We ran transition-state theory on HSE06-D3(BJ)//r2SCAN+rVV10 on the reaction [C6H4N3]* + MoO2Cl2 → Cl* + [C6H4N3]MoO2Cl at a full inhibitor layer of benzotriazole (bound by benzotriazole + OH* → C6H4N3* + H2O; 2.1 per nm²) on amorphous SiO2 surface with an OH density of 4.1 nm⁻² (10 Pa gas pressure, 1.45 nm² cell) (remark: not checked against measurements; an unconfirmed saddle; one patch of a glass that a learned potential made; the slab has a lower form; with estimated vibrations) and found that its log10 of the rate constant of the reaction from the adsorbed state in s⁻¹ (400 °C) is 2.3.
When the reaction N-H* + HfCp(NMe2)3 → N-Hf(C5H5)(NMe2)2* + HNMe2 (HfCp(NMe2)3 = (cyclopentadienyl)tris(dimethylamido)hafnium) at a full inhibitor layer of benzenethiol (bound by PhSH + NH2* → C6H5S* + NH3; 3.4 per nm²) on a-Si3N4 with 4.3 NH2/nm² and 4.3 NH/nm² (10 Pa gas pressure, 1.16 nm² cell) is calculated with transition-state theory on ωB97M-V//r2SCAN+rVV10 (remark: not checked against measurements; from a constrained structure, not a true saddle; its edge-sharing tetrahedra may be unusually reactive; one patch of a glass that a learned potential made; the slab has a lower form; with estimated vibrations), the log10 of the rate constant of the reaction from the adsorbed state in s⁻¹ (250 °C) is -55.6.